First-principles data

Au₂AgGa (No. 115) | r²SCAN | magnetic moment 0.00 Bohr magnetons per atom